Computed values

According to rev-vdW-DF2 with spin-orbit coupling, a 180°-rotated CaBr$_2$ homobilayer of CdI$_2$ type in the AbC AcB stacking (sites lettered from the bottom, anions in capitals) (remark: not checked against measurements) has a valence band maximum relative to the vacuum above (at 0.12 of the way from Γ to K) of -7.477 eV, a share of the valence band maximum on layer 1 from the bottom of 46 %, a share of the valence band maximum on layer 2 from the bottom of 54 %, a conduction band minimum relative to the vacuum above (at M) of -2.908 eV, a share of the conduction band minimum on layer 1 from the bottom of 71 % and a share of the conduction band minimum on layer 2 from the bottom of 29 %.

At the HSE06 on r2SCAN geometries level, an In atom (bonded to 5 O at 2.11 to 2.21 Å) in amorphous In-Ga-Zn oxide (In:Ga:Zn = 1:3:6) (defect-free, quenched sample 8) (remark: such values missed their lab check, which had only other elements; a learned potential made the glass) shows a quadrupole coupling C_Q of ¹¹⁵In of 230 MHz.